Computed values

We ran DFT-r2SCAN on EuMg2Al2N4 in Cm, No. 8 and found that its electrons per atom (filled shells, Eu 5d) is 1.1, its band centre from the valence band top (filled shells, Eu 5d) is -4.69 eV, its electrons per atom (filled shells, Eu 4f) is 6.9, its band centre from the valence band top (filled shells, Eu 4f) is -0.21 eV, its electrons per atom (filled shells, Al 3p) is 0.9 and its band centre from the valence band top (filled shells, Al 3p) is -5.63 eV.

When NpCl2F2 in P-1, No. 2 is calculated with DFT-HSE06, the computed least direct gap is 3.34 eV.

When TiAu4In in Pmmm, No. 47 is calculated with DFT-r2SCAN, the quadrupole coupling size (In) is 7.65 MHz and the highest NQR line (In) is 1.23 MHz.

When C14H26AuF6N10Ni2O4P in P-1 is calculated with r²SCAN+rVV10, the hole mass (at 12° from a) is 5.5 m_e and the hole mass (at 15° from the normal to the ac plane) is 9.2 m_e.

When Ti2Rh2Sn in P4/mbm, No. 127 is calculated with DFT-r2SCAN, the states at the Fermi level is 0.23 per eV per atom.

When Cs2Sr(CO3)2 in R-3m is calculated with DFT-r2SCAN, the electrons per atom (filled shells, Cs 5p) is 5.9, the band centre from the valence band top (filled shells, Cs 5p) is -7.00 eV, the electrons per atom (filled shells, C 2p) is 1.4, the band centre from the valence band top (filled shells, C 2p) is -5.69 eV, the electrons per atom (filled shells, O 2p) is 4.9 and the band centre from the valence band top (filled shells, O 2p) is -2.91 eV.

We ran r²SCAN+rVV10 on C4H6O3S2 in P21/c, No. 14 and found that its electron mass (along a) is 6.1 m_e.

We ran DFT-r2SCAN on Hf2Ti3Sn in Fmmm, No. 69 and found that its electrons per atom (filled shells, Hf 5d) is 3.1, its band centre from the Fermi level (filled shells, Hf 5d) is -1.77 eV, its electrons per atom (filled shells, Ti 3d) is 2.9, its band centre from the Fermi level (filled shells, Ti 3d) is -1.27 eV, its electrons per atom (filled shells, Sn 5s) is 1.3 and its band centre from the Fermi level (filled shells, Sn 5s) is -8.34 eV.

We ran DFT-r2SCAN on La2AgCuO2Te2 in P-4m2, No. 115 and found that its electron mass (in the ab plane) is 1.7 m_e and its electron mass (along c) is 0.87 m_e.

We ran r²SCAN+rVV10 on K4CuAgAs2 in C2/m, No. 12 and found that its energy of formation is -0.47 eV/atom.

We ran DFT-r2SCAN on LaRhP2 in R-3m, No. 166 and found that its colour CIELAB (L*) is 74, its colour CIELAB (a*) is 2, its colour CIELAB (b*) is 1 and its colour CIELAB (C*) is 2.

We ran r²SCAN+rVV10 on SrMg2Bi2 in I4/mmm, No. 139 and found that its field gradient Vzz (Sr) is 0.72 ×10²¹ V/m², its field gradient's asymmetry (Sr) is 0.00, its quadrupole coupling size (Sr) is 5.32 MHz, its highest NQR line (Sr) is 0.887 MHz, its field gradient Vzz (Mg) is 0.34 ×10²¹ V/m² and its field gradient's asymmetry (Mg) is 0.00.

We ran r²SCAN+rVV10 on C28H18N6O10Zn2 in P-1, No. 2 and found that its distance to the next valence band is 0.14 eV.

We ran DFT-r2SCAN on NiPdSn in P21/m, No. 11 (remark: metallic, and in good metals electrons carry most of the heat) and found that its bulk over shear modulus is 3.51, its longitudinal sound speed is 4.38 km/s, its transverse sound speed is 1.99 km/s, its mean sound speed is 2.25 km/s, its Debye temperature is 267 K and its minimum lattice thermal conductivity is 0.74 W/(m K).

When Ta2VSe2S4 in Cm, No. 8 is calculated with DFT-HSE06, the computed least direct gap is 1.02 eV.

We ran DFT-r2SCAN on KNa3Np2S6 in C2/m, No. 12 and found that its volume is 24.4 Å³/atom.

When Rh5CuIn4 in P4/mmm, No. 123 is calculated with DFT-r2SCAN, the states at the Fermi level is 0.39 per eV per atom.

We ran DFT-r2SCAN on Y2PdGe3 in Pmm2, No. 25 and found that its nearest neighbours (Pd–Ge) is 2.41 Å, its nearest neighbours (Ge–Ge) is 2.44 Å, its nearest neighbours (Y–Ge) is 3.07 Å and its nearest neighbours (Y–Pd) is 3.07 Å.

When SrYAgS3 in P21/m is calculated with DFT-r2SCAN, the energy above hull is 22 meV/atom, the cohesive energy is 4.80 eV/atom and the density is 4.43 g/cm³.

When HfTa4Fe5 in P4/mmm, No. 123 is calculated with DFT-r2SCAN, the nearest neighbours (Ta–Fe) is 2.61 Å and the nearest neighbours (Hf–Fe) is 2.74 Å.

We ran DFT-r2SCAN on Sc4Cr2Ga3C3 in C2/c and found that its electrons per atom (filled shells, Ga 4p) is 2.3, its band centre from the Fermi level (filled shells, Ga 4p) is -2.70 eV, its electrons per atom (filled shells, C 2p) is 3.3 and its band centre from the Fermi level (filled shells, C 2p) is -3.17 eV.

When SrFe3(P2O7)2 in P21/c, No. 14 is calculated with r²SCAN+U, the elastic constant (C46) is -3.1 GPa.

We ran r²SCAN+U on Li9Fe3O2F14 in P-1 and found that its computed band gap is 1.96 eV.

We ran r²SCAN+rVV10 on C12H19Ga in P-1, No. 2 and found that its mean Bader basin volume (Ga) is 13.3 Å³, its mean Bader basin volume (C) is 10.4 Å³ and its mean Bader basin volume (H) is 7.0 Å³.